Simulation summary

orthorhombic SnGeO4 [Cmmm] by PBEsol → computed energy band gap 0.56 eV
trigonal Zn5HgSTe5 [P3m1] by r2SCAN → density 5.895 g/cm³, mean nearest-neighbour (NN) spacing 2.591 Å, unit cell dimension a 4.285 Å, unit cell dimension c 21.21 Å, mean Hg-site bond distance (CN = 4) 2.780 Å
monoclinic WPbNa6O8 [P2] by PET-OMat-S (machine-learned potential) → bulk modulus K 61 GPa
tetragonal Rh2YSi2 [I4/mmm] by WC → density of states within about 0.2 eV of the Fermi energy 0.448 states/eV per atom